{"formula": "RaSrCaFeO6", "sg": "F-43m", "xc": "GGA-PBEsol", "volume [A^3/atom]": 13.5}